Q: What does GFN1-xTB (tight binding) give for an indium-for-silicon substitution (site 2 of 3) in GeSi3 (Pmm2, #25) (+1% equibiaxial strain in (100) ∥ cubic {110}, replacing 1 in every 24)?
A: The computed energy gap between occupied and unoccupied states is 0.000 eV.

Q: What does GGA-PBE give for Ge2SiC (R3m, #160)?
A: The computed band gap is 0.00 eV.

Q: What does SCAN give for Hf2SiGe (Pmmm, #47)?
A: The density of electronic states g(E) within roughly 0.4 eV on either side of the Fermi level is 0.428 states/eV per atom.

Q: What does GGA-PBEsol give for the (100) LiLaSb2 surface (P4/nmm, #129) (film thickness 8.7 Å)?
A: The mean nearest-neighbour (NN) spacing is 2.840 Å, the separation of the film's two opposite outermost atomic planes is 6.503 Å and the minimum interatomic distance is 2.554 Å.

Task: estimate the MACE-MPA-0+D3(BJ) (machine-learned potential) result for CdZnCl4 (C2/m).
Answer: Hill shear modulus 9.45 GPa, E_VRH 24.75 GPa and Poisson's ratio (Voigt–Reuss–Hill average) 0.310

Task: estimate the r2SCAN+D3(BJ) result for an isolated sheet of CdCl2 (R-3m, #166) (1-layer).
Answer: electron affinity 3.68 eV

In the lab, GaSe (phase not stated) shows an electron affinity of 3.35 eV.
Task: estimate the DFT-LDA result for an isolated sheet of delta-GaSe (P63mc, #186) (2 ML).
Answer: electron affinity 4.42 eV

Task: estimate the EAM (force field) result for the (001) NiCu4 surface (C2/m, #12) (film thickness 5.4 Å).
Answer: surface energy per unit area 2.29 J m⁻²

Task: estimate the GGA-PBEsol result for a neutral germanium vacancy (site 4 of 5) in Ge5Si11 (Pm, #6) (periodic cell with 32 atoms).
Answer: mean outward displacement of first-shell atoms from the defect site -0.218 Å and max. displacement of host atoms 0.462 Å

Task: estimate the r2SCAN+D3(BJ) result for an isolated sheet of brucite MgH2O2 (P-3m1, #164) (3 ML).
Answer: energy of cleavage 0.67 J m⁻²

Q: What does GGA-PBE give for the (11-20) Ta2Nb2CN3 surface (P3m1, #156) (film thickness 4.5 Å)?
A: The density of electronic states g(E) within roughly 0.2 eV on either side of the Fermi level is 0.844 states/eV per atom.

Q: What does r²SCAN give for LaNiSi (I41md, #109)?
A: The density of electronic states g(E) within roughly 0.4 eV on either side of the Fermi level is 0.705 states/eV per atom.

Task: estimate the optB88-vdW result for a neutral Si vacancy (next to 1 Ge, 4 Si and 5 W) in W4Ge3Si5 (Amm2) (24-atom cell, from the pure elements) (remark: doubtful: it includes the strain energy of another functional's geometry).
Answer: formation energy 1.82 eV

Q: What does r2SCAN+rVV10 give for a lead-for-aluminum substitution in AlBNP (P3m1, #156) (1 out of 9) (remark: doubtful: it includes the strain energy of another functional's geometry)?
A: The substitutional energy is 4.83 eV.

Q: What does PBE+D3(BJ) give for a neutral selenium vacancy (next to 3 W) in WMoSe4 (P-6m2, #187) (biaxially strained by +0.75% in the (0001) plane, cell of 24 atoms)?
A: The mean outward displacement of first-shell atoms from the defect site is -0.077 Å and the max. displacement of host atoms is 0.094 Å.

Q: What does PW91 give for the (010) surface of SnSiO4 (Cmmm) (16.1 Å film)?
A: The IP is 7.05 eV.